{"compound": "SiCl4 on α-quartz SiO2(0001) with 9.7 geminal silanols per nm²", "system": "molecular adsorption, coverage 0.70 nm⁻²", "method": "HSE06-D3//r²SCAN+rVV10", "remark": "the same calculation in r2SCAN+rVV10 missed its lab check", "Ead (negative values indicate attraction to the surface) [eV]": -0.41}
{"compound": "InMe3 adsorbed on Si(100)-(2×1), with one H on each dimer atom", "system": "molecular adsorption, coverage 0.85 nm⁻²", "method": "RPA+rSE@PBEsol//r²SCAN+rVV10", "remark": "not checked against measurements; at best metastable, as a reacted form is lower in r2SCAN+rVV10", "Ead (negative values indicate attraction to the surface) [eV]": -0.51}